formula  space group  experimental value  method  formation energy [eV atom⁻¹]
Ti2Mg3Lu2GeO12  I41/acd  -  r²SCAN  -3.1
ScLuO3  R-3  -  r²SCAN  -3.8
CaLi2O  P4/nmm  -  r²SCAN  -1.6
Cd2HfCN4  P-3m1  -  r²SCAN  -0.4
VLiO3  Pbcn  -  r²SCAN  -2.5
Gd2W2O9  P21/c  formation enthalpy -3795 kJ/mol (298 K)  r²SCAN  -3.0
Ta2YO5N  Pc  -  HSEsol  -3.0
Mo2WSnO8  Cm  -  r²SCAN  -2.0
AlGaAuCuTe4  I-4  -  r²SCAN+rVV10  -0.3
Zn3RuSc2  R-3m  -  r²SCAN  -0.5
SnZnF6  R-3  -  r²SCAN  -2.7
AlGaZnO4  Imma  -  r²SCAN  -2.4
MgIn8Pb2  I4/mmm  -  PBEsol  0.0
Hf7Ba2O16  R-3  -  r²SCAN  -3.7
Ba3As2O8  R-3m  formation enthalpy -3421 kJ/mol (298 K)  HSE06  -2.4
chalcopyrite CuGaS2  I-42d  -  r²SCAN+rVV10  -0.7
PbSrBaSi3O9  P-1  -  r²SCAN  -3.0
PdFeP  Pnma  -  r²SCAN  -0.4
TeO2  Fdd2  TeO2 (P41212): formation enthalpy -322.6 kJ/mol (298 K)  HSE06  -0.9
TcW3  Fm-3m  -  r²SCAN  0.0
PbBa3Te4  Cmcm  -  r²SCAN+rVV10  -1.7
Cs2Hf3Ge3WO16  Cm  -  r²SCANh  -2.6
ScNb2MoC3H  P3m1  -  r²SCAN  -0.5
HfI2  P63/mmc  -  r²SCAN+D4  -0.8